Zr4Mn7Be in P-3m1 | r2SCAN (remark: the magnetic order is undecided) | net magnetic moment μ: 0.2 μB per atom
BiHfIrPt<sub>3</sub>Sb<sub>3</sub>Sc<sub>3</sub> in R3m | PBEsol | net magnetic moment μ: 0.0 μB per atom
cubic NaO<sub>3</sub>Sb in Fd-3m | r2SCAN | net magnetic moment μ: 0.0 μB per atom
As<sub>2</sub>Ga<sub>3</sub>Sb in I-4m2 | r2SCAN+rVV10 | net magnetic moment μ: 0.0 μB per atom
CN<sub>3</sub>P in P2<sub>1</sub>2<sub>1</sub>2<sub>1</sub> | r2SCAN+rVV10 | net magnetic moment μ: 0.0 μB per atom
Ta2CuB2 in P4/mbm | r2SCAN | net magnetic moment μ: 0.0 μB per atom
KP3I4 in P21/c | r2SCAN+rVV10 | net magnetic moment μ: 0.0 μB per atom
C<sub>3</sub>Fe<sub>2</sub>GaTi<sub>2</sub> in P6<sub>3</sub>/mmc | PBEsol | net magnetic moment μ: 0.0 μB per atom
Ag2BiGeO5 in P21/c | r2SCAN+rVV10 | net magnetic moment μ: 0.0 μB per atom
TiW2Ni in F-43m | r2SCAN | net magnetic moment μ: 0.0 μB per atom
AuOSb in Pcca | r2SCAN+rVV10 | net magnetic moment μ: 0.0 μB per atom
As<sub>2</sub>Be<sub>4</sub>S in P3m1 | r2SCAN+rVV10 | net magnetic moment μ: 0.0 μB per atom
LiYVO4 in Cmcm | r2SCAN | net magnetic moment μ: 0.0 μB per atom
Co<sub>6</sub>Ge<sub>2</sub>Mn<sub>3</sub>P in Immm | r2SCAN | net magnetic moment μ: 1.3 μB per atom
As<sub>4</sub>Ba<sub>2</sub>Si in I-42d | r2SCAN+rVV10 | net magnetic moment μ: 0.0 μB per atom
CrMoN2 in P-1 | r2SCAN | net magnetic moment μ: 0.0 μB per atom
Ga<sub>2</sub>O<sub>2</sub>Ti in C222<sub>1</sub> | r2SCAN (remark: the magnetic order is undecided) | net magnetic moment μ: 0.1 μB per atom
B<sub>6</sub>Mg<sub>3</sub>O<sub>14</sub>Zr in Cm | r2SCAN | net magnetic moment μ: 0.0 μB per atom
MnS<sub>6</sub>WZn<sub>2</sub> in P1 | r2SCAN+rVV10 (remark: the magnetic order is undecided) | net magnetic moment μ: 0.2 μB per atom
PtAu2CrO6 in P41 | r2SCAN+U (remark: the magnetic order is undecided) | net magnetic moment μ: 0.2 μB per atom
Ge<sub>2</sub>N<sub>4</sub>W in P6<sub>3</sub>/mmc | r2SCAN | net magnetic moment μ: 0.0 μB per atom
AlSb<sub>4</sub>Y<sub>3</sub> in P2/m | r2SCAN+rVV10 | net magnetic moment μ: 0.0 μB per atom
LuMnBO5 in P21/c | r2SCAN+U | net magnetic moment μ: 0.0 μB per atom
Zr2TiBi in I4/mcm | r2SCAN | net magnetic moment μ: 0.0 μB per atom
CuF<sub>2</sub>MgO in P1 | r2SCAN | net magnetic moment μ: 0.0 μB per atom
Ag<sub>2</sub>CuO<sub>4</sub>P in P2<sub>1</sub>/c | r2SCAN+rVV10 (remark: the magnetic order is undecided) | net magnetic moment μ: 0.1 μB per atom
AlHfPt<sub>4</sub> in Amm2 | r2SCAN | net magnetic moment μ: 0.0 μB per atom
Mn<sub>2</sub>MoN<sub>3</sub> in Cm | r2SCAN | net magnetic moment μ: 0.0 μB per atom
Ni2InAlO5 in C2 | r2SCAN+U | net magnetic moment μ: 0.0 μB per atom
AsFeGaO<sub>3</sub>Sr<sub>2</sub> in P4/nmm | PBEsol | net magnetic moment μ: 0.0 μB per atom
C<sub>3</sub>Nb<sub>3</sub>Sb in P4mm | r2SCAN | net magnetic moment μ: 0.0 μB per atom
NiIrO4 in Cmmm | r2SCAN | net magnetic moment μ: 0.0 μB per atom